Calculated properties

r²SCAN gives Na$_2$AuAs (space group #216) a volumetric mass density of 6.94 g/cc, a decomposition energy ΔE$_d$ (compound minus competing phases) of 212 meV atom⁻¹, an E$_{coh}$ of 2.49 eV/atom and a density of states at the Fermi level of 0.05 per eV per atom.